crystal & case & functional & remark & result \\
\hline
stepped Si(001)-(2×1) with nonrebonded SB steps, H-terminated except at the reaction site & reaction BCl3(g) → BCl2* + Cl* (dissociative adsorption) at two neighbouring atoms of a step's edge (bare Si and bare Si), 4.73 nm² cell & rev-vdW-DF2//r2SCAN+rVV10 & not checked against measurements & adsorption energy of the reactant before it reacts (negative values mean binding) -0.84 eV; product energy referenced to the separated reactants -2.37 eV \\
α-cristobalite SiO2(101) with 4.9 single silanols per nm² & etch step (*NH)(*O)2SiF + HCl(g) → (*O)2SiClF···*NH2 (HCl adding across the Si-N back bond; NH in place of one of the site's O neighbours), 1.63 nm² cell & ωB97M-V//r2SCAN+rVV10 with a CCSD(T) cluster correction & not checked against measurements & ΔE_ads before reaction (negative if bound) -0.31 eV; energy of reaction, separated reactants to product 0.44 eV \\